DFT results

DFT-r2SCAN predicts that bismuth oxyfluoride (P2₁/c) has an electron band mass of 0.84 m0. r2SCAN+rVV10 predicts that PuSeBr (Pmmn) has an electron band mass of 6.90 m0.